Relaxed structures from a DFT study of an adatom of Ti on free-standing monolayer WS2 (2H) under 2% biaxial tension

They can include metastable forms and reference structures, such as a clean host or a free molecule. Learned potentials proposed many of the starting structures, and made any amorphous part.

A slab (S72TiW36, net moment 2 μB), relaxed in HSE06:
109
Lattice="19.3326 0 0 -9.6663 16.7425 0 0 0 19" pbc="T T F"
S 0 1.854 7.234
S 3.233 1.866 7.192
S 6.448 1.862 7.19
S 9.666 1.862 7.184
S 12.885 1.862 7.19
S 16.1 1.866 7.192
S -1.615 4.652 7.194
S 1.615 4.652 7.194
S 4.836 4.652 7.19
S 8.056 4.651 7.184
S 11.276 4.651 7.184
S 14.496 4.652 7.19
S -3.223 7.443 7.183
S 0 7.441 7.187
S 3.223 7.443 7.183
S 6.446 7.439 7.184
S 9.666 7.439 7.184
S 12.886 7.439 7.184
S -4.832 10.229 7.183
S -1.611 10.231 7.182
S 1.611 10.231 7.182
S 4.832 10.229 7.183
S 8.055 10.227 7.19
S 11.277 10.227 7.19
S -6.445 13.017 7.194
S -3.222 13.022 7.187
S 0 13.022 7.182
S 3.222 13.022 7.187
S 6.445 13.017 7.194
S 9.666 13.009 7.192
S -8.061 15.815 7.234
S -4.83 15.815 7.194
S -1.609 15.812 7.183
S 1.609 15.812 7.183
S 4.829 15.815 7.194
S 8.06 15.815 7.234
W 3.248 0.023 8.737
W 6.454 -0.002 8.723
W 9.666 0.001 8.719
W 12.878 -0.002 8.723
W 16.084 0.023 8.736
W 1.644 2.801 8.736
W 4.84 2.794 8.73
W 8.059 2.793 8.721
W 11.273 2.793 8.721
W 14.492 2.794 8.73
W 17.688 2.802 8.736
W -3.226 5.59 8.723
W 0 5.584 8.727
W 3.226 5.59 8.723
W 6.449 5.582 8.721
W 9.666 5.58 8.72
W 12.883 5.582 8.721
W -4.834 8.37 8.719
W -1.613 8.374 8.719
W 1.612 8.374 8.719
W 4.834 8.37 8.719
W 8.056 8.366 8.721
W 11.276 8.366 8.721
W -6.438 11.153 8.723
W -3.22 11.159 8.719
W 0 11.161 8.717
W 3.22 11.159 8.719
W 6.438 11.153 8.723
W 9.666 11.153 8.73
W -4.83 13.95 8.727
W 4.83 13.95 8.727
W 8.062 13.917 8.736
W 11.271 13.917 8.736
W -1.608 13.951 8.719
W 1.608 13.951 8.719
W 0 0 8.774
S -0.001 1.921 10.275
S 3.242 1.872 10.277
S 6.456 1.861 10.259
S 9.666 1.861 10.256
S 12.876 1.861 10.259
S 16.09 1.871 10.276
S -1.621 4.67 10.262
S 1.621 4.67 10.262
S 4.84 4.661 10.259
S 8.057 4.652 10.257
S 11.275 4.652 10.257
S 14.492 4.66 10.258
S -3.223 7.448 10.256
S 0 7.449 10.255
S 3.223 7.448 10.256
S 6.445 7.44 10.256
S 9.666 7.438 10.257
S 12.887 7.44 10.256
S -4.828 10.227 10.256
S -1.61 10.232 10.254
S 1.61 10.232 10.254
S 4.828 10.227 10.256
S 8.05 10.22 10.259
S 11.283 10.22 10.259
S -6.433 13.003 10.262
S -3.215 13.017 10.255
S 0 13.02 10.254
S 3.215 13.017 10.255
S 6.433 13.003 10.262
S 9.666 12.999 10.276
S -8.003 15.781 10.276
S -4.812 15.811 10.262
S -1.605 15.81 10.256
S 1.604 15.81 10.256
S 4.811 15.811 10.262
S 8.003 15.782 10.275
Ti -0.001 0 11.818

A slab (S72TiW36, charge +2, net moment 2 μB), relaxed in rev-vdW-DF2:
109
Lattice="19.4202 0 0 -9.7101 16.8184 0 0 0 19" pbc="T T F"
S 0.006 1.867 7.212
S 3.241 1.869 7.203
S 6.475 1.87 7.195
S 9.709 1.869 7.195
S 12.943 1.868 7.204
S 16.178 1.867 7.213
S -1.619 4.666 7.201
S 1.621 4.671 7.198
S 4.857 4.67 7.196
S 8.092 4.669 7.195
S 11.326 4.67 7.196
S 14.562 4.67 7.198
S -3.238 7.474 7.195
S 0.002 7.474 7.195
S 3.239 7.473 7.198
S 6.476 7.47 7.203
S 9.707 7.47 7.203
S 12.944 7.472 7.197
S -4.859 10.28 7.2
S -1.618 10.28 7.195
S 1.623 10.281 7.201
S 4.859 10.274 7.213
S 8.092 10.268 7.213
S 11.324 10.273 7.212
S -6.471 13.087 7.212
S -3.235 13.084 7.197
S 0 13.085 7.198
S 3.235 13.087 7.212
S 6.464 13.075 7.231
S 9.722 13.074 7.232
S -8.083 15.888 7.213
S -4.853 15.888 7.203
S -1.618 15.888 7.196
S 1.617 15.888 7.204
S 4.849 15.889 7.214
S 8.092 15.896 7.232
W -1.618 8.409 8.748
W 0.025 0.009 8.779
W 3.248 0.007 8.767
W 6.478 0.005 8.753
W 9.706 0.004 8.754
W 12.937 0.006 8.768
W 16.16 0.009 8.78
W -1.618 2.803 8.763
W 1.627 2.809 8.759
W 4.861 2.805 8.754
W 8.092 2.803 8.751
W 11.323 2.804 8.754
W 14.557 2.808 8.76
W 0.001 5.606 8.752
W 3.24 5.604 8.752
W 6.475 5.6 8.754
W 9.709 5.599 8.754
W 12.943 5.604 8.752
W 16.181 5.606 8.752
W 1.619 8.408 8.752
W 4.855 8.399 8.76
W 8.091 8.396 8.767
W 11.329 8.398 8.759
W 14.564 8.407 8.751
W -6.473 11.212 8.763
W -3.236 11.214 8.751
W -0.001 11.215 8.752
W 3.236 11.213 8.763
W 6.478 11.186 8.779
W 9.706 11.185 8.779
W -8.07 14.032 8.779
W -4.845 14.02 8.759
W -1.618 14.02 8.752
W 1.61 14.02 8.76
W 4.835 14.032 8.779
W 8.093 14.014 8.761
S 0.012 1.891 10.32
S 3.249 1.88 10.315
S 6.478 1.871 10.309
S 9.706 1.871 10.309
S 12.935 1.88 10.315
S 16.172 1.891 10.32
S -1.619 4.678 10.309
S 1.621 4.679 10.309
S 4.857 4.671 10.309
S 8.092 4.666 10.309
S 11.326 4.67 10.309
S 14.561 4.679 10.309
S -3.236 7.475 10.305
S -0.001 7.476 10.305
S 3.232 7.468 10.309
S 6.469 7.458 10.315
S 9.714 7.458 10.315
S 12.952 7.468 10.309
S 8.092 10.248 10.333
S -4.849 10.274 10.309
S -1.618 10.277 10.305
S 1.612 10.275 10.309
S 4.841 10.257 10.32
S 11.343 10.255 10.319
S -6.447 13.08 10.319
S -3.228 13.081 10.309
S -0.008 13.081 10.31
S 3.212 13.08 10.32
S 6.448 13.066 10.312
S 9.737 13.065 10.314
S -8.066 15.899 10.332
S -4.839 15.889 10.315
S -1.618 15.887 10.309
S 1.603 15.889 10.315
S 4.831 15.898 10.333
S 8.092 15.913 10.314
Ti 8.09 14.013 11.805

A slab (S72TiW36, charge +1, net moment 3 μB), relaxed in rev-vdW-DF2:
109
Lattice="19.4202 0 0 -9.7101 16.8184 0 0 0 19" pbc="T T F"
S 0 1.854 7.247
S 3.244 1.872 7.204
S 6.474 1.871 7.197
S 9.71 1.871 7.19
S 12.947 1.871 7.196
S 16.176 1.873 7.203
S -1.621 4.667 7.204
S 1.62 4.666 7.205
S 4.857 4.67 7.197
S 8.092 4.671 7.189
S 11.327 4.672 7.189
S 14.562 4.671 7.195
S -3.239 7.475 7.189
S 0 7.47 7.194
S 3.237 7.473 7.19
S 6.474 7.472 7.19
S 9.709 7.472 7.189
S 12.943 7.474 7.189
S -4.857 10.277 7.189
S -1.62 10.278 7.188
S 1.619 10.277 7.189
S 4.856 10.276 7.191
S 8.092 10.274 7.196
S 11.325 10.275 7.196
S -6.479 13.081 7.204
S -3.241 13.084 7.194
S 0 13.083 7.189
S 3.241 13.084 7.195
S 6.478 13.08 7.205
S 9.709 13.071 7.203
S -8.104 15.89 7.247
S -4.858 15.888 7.205
S -1.618 15.886 7.191
S 1.619 15.886 7.191
S 4.859 15.888 7.206
S 8.104 15.89 7.247
W 9.711 0.002 8.744
W 8.096 2.806 8.746
W 11.325 2.806 8.746
W 6.477 5.606 8.746
W 9.709 5.605 8.744
W 12.941 5.608 8.745
W 16.177 5.612 8.749
W -1.62 8.41 8.743
W 1.619 8.41 8.744
W 4.856 8.407 8.744
W 8.092 8.403 8.746
W 11.326 8.404 8.745
W 14.562 8.408 8.743
W -3.238 11.211 8.743
W 0 11.212 8.742
W 3.236 11.211 8.744
W 12.947 11.204 8.749
W -1.617 14.016 8.744
W 1.617 14.016 8.745
W -0.001 -0.001 8.813
W 3.255 0.023 8.77
W 6.481 0.002 8.75
W 12.94 0.002 8.751
W 16.166 0.023 8.77
W 1.648 2.807 8.77
W 4.863 2.807 8.759
W 14.558 2.808 8.757
W 17.773 2.808 8.769
W -0.001 5.606 8.756
W 3.242 5.611 8.75
W 6.471 11.204 8.75
W 9.709 11.202 8.758
W -4.856 14.015 8.756
W 4.855 14.015 8.757
W 8.102 13.987 8.77
W 11.317 13.986 8.769
S -0.002 1.928 10.344
S 3.259 1.881 10.329
S 6.487 1.871 10.306
S 9.711 1.869 10.3
S 12.935 1.872 10.305
S 16.161 1.882 10.328
S -1.63 4.691 10.31
S 1.628 4.69 10.311
S 4.863 4.681 10.306
S 8.095 4.673 10.3
S 11.325 4.674 10.3
S 14.556 4.682 10.304
S -3.24 7.481 10.299
S -0.001 7.482 10.3
S 3.238 7.48 10.3
S 6.473 7.473 10.3
S 9.709 7.47 10.3
S 12.945 7.474 10.299
S -4.852 10.273 10.299
S -1.618 10.279 10.296
S 1.616 10.278 10.297
S 4.85 10.272 10.3
S 8.087 10.264 10.305
S 11.331 10.264 10.305
S -6.463 13.061 10.31
S -3.231 13.078 10.3
S 0 13.08 10.297
S 3.231 13.078 10.301
S 6.462 13.061 10.311
S 9.71 13.054 10.328
S -8.04 15.852 10.344
S -4.833 15.883 10.311
S -1.611 15.883 10.3
S 1.612 15.884 10.3
S 4.834 15.884 10.311
S 8.042 15.854 10.343
Ti 0.004 0.002 11.812

A slab (S72TiW36), relaxed in rev-vdW-DF2:
109
Lattice="19.4202 0 0 -9.7101 16.8184 0 0 0 19" pbc="T T F"
S -0.031 1.921 7.241
S 3.239 1.868 7.244
S 6.48 1.869 7.245
S 1.616 4.681 7.249
S 4.856 4.673 7.244
S 8.097 4.669 7.246
S 3.234 7.476 7.247
S 6.473 7.474 7.244
S 9.713 7.469 7.246
S -4.855 10.274 7.247
S -1.62 10.279 7.249
S 4.846 10.275 7.249
S 8.094 10.276 7.244
S 11.323 10.269 7.247
S -6.463 13.075 7.239
S -3.234 13.083 7.247
S 6.413 13.082 7.241
S 9.741 13.06 7.223
S -8.058 15.868 7.223
S -4.85 15.893 7.246
S -1.611 15.885 7.25
S 9.721 1.866 7.256
S 12.966 1.858 7.282
S -1.627 4.667 7.272
S 11.336 4.663 7.256
S 14.575 4.656 7.272
S -3.237 7.472 7.256
S -0.004 7.477 7.251
S 12.95 7.468 7.25
S 1.615 10.28 7.251
S 0.002 13.083 7.256
S 3.236 13.09 7.271
S 1.637 15.883 7.272
S 8.055 15.905 7.338
S 16.198 1.776 7.388
S 4.942 15.918 7.388
W 0.052 0.016 8.745
W 8.104 13.963 8.745
W 3.245 0.008 8.801
W 6.479 0.002 8.802
W 9.71 -0.001 8.811
W 12.937 0.002 8.848
W 1.62 2.808 8.795
W 4.859 2.804 8.798
W 8.095 2.803 8.802
W 11.332 2.801 8.818
W 14.559 2.811 8.848
W -3.235 5.614 8.822
W 0 5.614 8.81
W 3.237 5.609 8.801
W 6.476 5.605 8.797
W 9.712 5.603 8.802
W 12.948 5.607 8.811
W -4.857 8.41 8.805
W -1.62 8.413 8.806
W 1.616 8.41 8.803
W 4.853 8.407 8.8
W 8.093 8.405 8.798
W 11.33 8.403 8.802
W -3.239 11.214 8.801
W -0.004 11.212 8.806
W 3.23 11.208 8.81
W 6.47 11.208 8.795
W 9.708 11.201 8.802
W 12.946 11.209 8.798
W -8.079 14.008 8.783
W -4.853 14.018 8.798
W -1.62 14.016 8.805
W 1.613 14.01 8.821
W -1.61 2.823 8.852
W 4.842 13.998 8.851
W 6.55 16.774 9.061
S -6.47 13.079 10.347
S 0.012 1.849 10.354
S 3.242 1.881 10.351
S 6.476 1.871 10.354
S 9.705 1.869 10.363
S 12.935 1.875 10.395
S 16.18 1.968 10.431
S -1.609 4.703 10.384
S 1.623 4.672 10.356
S 4.858 4.673 10.35
S 8.092 4.672 10.354
S 11.325 4.675 10.363
S 14.56 4.695 10.38
S -3.238 7.488 10.365
S 0.001 7.483 10.36
S 3.237 7.475 10.355
S 6.474 7.471 10.35
S 9.709 7.472 10.354
S 12.946 7.477 10.36
S -4.858 10.28 10.355
S -1.623 10.281 10.359
S 1.612 10.273 10.36
S 4.857 10.274 10.356
S 8.084 10.267 10.35
S 11.33 10.269 10.352
S -3.24 13.082 10.355
S -0.012 13.075 10.365
S 3.214 13.057 10.384
S 6.496 13.08 10.354
S 9.726 13.078 10.378
S 4.767 15.837 10.43
S -8.081 15.872 10.378
S -4.847 15.887 10.352
S -1.621 15.884 10.36
S 1.596 15.877 10.38
Ti 8.915 15.409 10.819
S 7.261 16.362 11.777
